Calculated properties

HSE06 ΔSCF on r²SCAN geometries gives a Zn atom (with a share of the trapped electrons; neighbours O at 1.94, 2.02 and 2.11 Å; nearest metal Ga at 2.58 Å; 1.56 Å from the defect) at an O vacancy holding one H (charge -1; as H on metal; the missing O was bonded to 1 In and 2 Ga; nearest metals Ga at 1.5 Å, Zn at 1.6 Å, Zn at 2.3 Å, Ga at 2.5 Å and Ga at 3.0 Å) in am-InGaZnO4 (remark: not checked against measurements; a learned potential made the glass; metals trap two of the electrons, and in HSE06 such forms are almost never as stable as charge +1; without the cell's charged background, about 0.2 eV higher per unit of positive charge) a Zn 2p chemical shift in binding energy, referenced to the average of all Zn sites in the defect-free film of -0.24 eV.
DFT (PBEsol) predicts that diffusion of the interstitial C along the coincidence interface of tetragonal WSi2(110) with Ti-terminated TiN(111) (matched at 4:9 surface cells, rotated by 0.2°, TiN strained by 1.2% and 0.4%) (remark: the same calculation in r2SCAN missed its lab check; an idealized interface) has a segregation energy referenced to the identical defect in bulk WSi2 (negative values favor segregation) of -3.59 eV.
r2SCAN meta-GGA gives fluorine diffusing interstitially in sinoite (N2OSi2) (path: the lowest for long-range travel along one line, charge -1) (remark: not checked against measurements) an Em(ΔV/V0 = -1.5%, hydrostatic strain) of 1.015 eV, an Em(ΔV/V0 = +1.5%, hydrostatic strain) of 0.962 eV, a diffusion barrier at -2% equibiaxial strain in the (001) plane of 1.118 eV, a diffusion barrier at +2% equibiaxial strain in the (001) plane of 0.922 eV, a migration energy at -1% strain under uniaxial stress along [100] of 1.058 eV and a migration energy at +1% strain under uniaxial stress along [100] of 0.915 eV.
r²SCAN + a Boltzmann size-effect model predicts that Al2Ti [Cmmm] ((001)-oriented top face, current lying in the (001) plane and normal to [100], single-crystalline, specularity p = 0, a axis shorter than b) (remark: not checked against measurements; its bulk resistivity comes from a calculation that missed its lab check) has a film resistivity ρ at t = 5 nm, T = 295 K of 32.2 μΩ·cm, a film resistivity ρ at t = 10 nm, T = 295 K of 24.7 μΩ·cm and a film resistivity ρ at t = 20 nm, T = 295 K of 20.6 μΩ·cm.